| formula | symmetry | system | functional | remark | result |
|---|---|---|---|---|---|
| As₄Cs₈Ge₁₂Li₃Na | R3, rhombohedral | - | DFT-r2SCAN | - | density ρ 4.15 g/cm3; decomposition energy ΔE_d (compound minus competing phases) 20 meV per atom; cohesion energy 2.86 eV/atom |
| FeNi7N | Pmma | - | DFT-r2SCAN | the magnetic order is undecided | largest local moment 3.15 μ_B; ferromagnetic stabilization energy relative to the lowest competing magnetic order -1 meV per magnetic atom |
| Hf2Sb | I4/mmm | (112) surface | DFT-PBEsol | - | surface energy per unit area 1.41 J m-2 |
| RbBiS2 | R-3m | - | r2SCAN+rVV10 | - | E_f -0.93 eV/atom |